First-principles data

At the r2SCAN level, orthorhombic Ga₄PAsSb₂ (space group No. 38) shows a formation energy from the elements of -0.30 eV/atom.
At the SevenNet-l3i5 (machine-learned potential) level, orthorhombic AuRbO₂ (space group No. 63) shows a formation energy from the elements of -0.80 eV/atom.
According to r2SCAN, GaAl2As2P (space group Cm) has a formation energy from the elements of -0.60 eV/atom.
According to PBEsol, trigonal ZrRu₃Si₂ (space group No. 164) has a formation energy from the elements of -0.73 eV/atom.